Calculated properties

orthorhombic Sc2MgHf (Pmmn)
functional: DFT-r2SCAN
total magnetic moment per atom: 0.5 μB per atom

rhombohedral Sb8Te3 (R-3m)
functional: r2SCAN+D4
total magnetic moment per atom: 0.0 μB per atom

triclinic CaMg3Cd8Te12 (P1)
functional: HSEsol
total magnetic moment per atom: 0.0 μB per atom

tetragonal Ru5In2Ga9 (I4/mmm)
functional: DFT-r2SCAN
remark: the magnetic order is undecided
total magnetic moment per atom: 0.0 μB per atom

hexagonal Ta5Si3N (P6_3/mcm)
functional: DFT-PBEsol
total magnetic moment per atom: 0.0 μB per atom

YSb3Se6 (P21/m)
functional: r2SCAN+rVV10
total magnetic moment per atom: 0.0 μB per atom

tetragonal CrHfF6 (I4/mmm)
functional: r2SCAN+U
total magnetic moment per atom: 0.0 μB per atom

orthorhombic SrAu2 (Imma)
functional: DFT-r2SCAN
total magnetic moment per atom: 0.0 μB per atom